Computed values

[r2SCAN+rVV10] Cr3TiTe8 in R-3m, #166: elongation of the equilibrium shape = 1, flatness of the equilibrium shape = 2.91, share of the equilibrium shape on its main form of face = 56 %, mean surface energy of the equilibrium shape = 0.38 J/m², formation energy of a 5 nm particle = -0.365 eV per atom, sphericity of the equilibrium shape = 0.77
[r²SCAN] Y3ReB7 in Cmcm, #63: elongation of the equilibrium shape = 1.01, flatness of the equilibrium shape = 1.116, share of the equilibrium shape on its main form of face = 40 %, mean surface energy of the equilibrium shape = 2.09 J/m², formation energy of a 5 nm particle = -0.468 eV per atom, sphericity of the equilibrium shape = 0.93
[r2SCAN+rVV10] stannite CuZn2InSe4: elongation of the equilibrium shape = 1.03, flatness of the equilibrium shape = 1, share of the equilibrium shape on its main form of face = 56 %, mean surface energy of the equilibrium shape = 0.58 J/m², formation energy of a 5 nm particle = -0.568 eV per atom, sphericity of the equilibrium shape = 0.92
[r²SCAN] TaMoB in Cmcm, #63: elongation of the equilibrium shape = 1, flatness of the equilibrium shape = 1.04, share of the equilibrium shape on its main form of face = 32 %, mean surface energy of the equilibrium shape = 3.36 J/m², formation energy of a 5 nm particle = -0.264 eV per atom, sphericity of the equilibrium shape = 0.96
[r2SCAN+rVV10] Ca2HfO4 in Pbam, #55: elongation of the equilibrium shape = 1.23, flatness of the equilibrium shape = 1.01, share of the equilibrium shape on its main form of face = 30 %, mean surface energy of the equilibrium shape = 1.413 J/m², formation energy of a 5 nm particle = -3.435 eV per atom, sphericity of the equilibrium shape = 0.92
[r2SCAN+rVV10] Sc8Co2Ru in C2/m, #12: elongation of the equilibrium shape = 1.03, flatness of the equilibrium shape = 1.008, share of the equilibrium shape on its main form of face = 18 %, mean surface energy of the equilibrium shape = 1.54 J/m², formation energy of a 5 nm particle = 0.031 eV per atom, sphericity of the equilibrium shape = 0.96
[r²SCAN] Zr3O in R-3c, #167: elongation of the equilibrium shape = 1.07, flatness of the equilibrium shape = 1, mean surface energy of the equilibrium shape = 1.88 J/m², formation energy of a 5 nm particle = -1.257 eV per atom, sphericity of the equilibrium shape = 0.96
[r2SCAN+rVV10] bixbyite yttria: elongation of the equilibrium shape = 1, flatness of the equilibrium shape = 1, mean surface energy of the equilibrium shape = 1.23 J/m², formation energy of a 5 nm particle = -3.760 eV per atom [experiment: mean surface energy = 1.66 J/m² (cubic, surface enthalpy)]
[r2SCAN+rVV10] SrAs2P in C2/m, #12: elongation of the equilibrium shape = 1.07, flatness of the equilibrium shape = 1.206, share of the equilibrium shape on its main form of face = 38 %, mean surface energy of the equilibrium shape = 0.69 J/m², formation energy of a 5 nm particle = -0.617 eV per atom, sphericity of the equilibrium shape = 0.91
[r²SCAN] Na2Ti2Sb2O in I4/mmm, #139: elongation of the equilibrium shape = 1, flatness of the equilibrium shape = 2.84, share of the equilibrium shape on its main form of face = 56 %, mean surface energy of the equilibrium shape = 0.457 J/m², formation energy of a 5 nm particle = -1.165 eV per atom, sphericity of the equilibrium shape = 0.78
[r²SCAN] Zr6O in P-31m, #162: elongation of the equilibrium shape = 1, flatness of the equilibrium shape = 1.02, share of the equilibrium shape on its main form of face = 30.4 %, mean surface energy of the equilibrium shape = 1.79 J/m², formation energy of a 5 nm particle = -0.572 eV per atom, sphericity of the equilibrium shape = 0.96
[r2SCAN+rVV10] Y3Cu4Sn4 in Immm, #71: elongation of the equilibrium shape = 1.06, flatness of the equilibrium shape = 1.182, share of the equilibrium shape on its main form of face = 32 %, mean surface energy of the equilibrium shape = 1.31 J/m², formation energy of a 5 nm particle = -0.383 eV per atom, sphericity of the equilibrium shape = 0.95